With evGW0, we obtain for CaGeN2 in I-42d, no. 122 a theoretical band gap of 4.52 eV.